Calculated properties

Ni2AuIn (P4/mmm), lattice fixed to that of Pd2AuIn | r2SCAN-L (remark: doubtful) | mean carrier speed at the Fermi energy 2.561 10⁵ m/s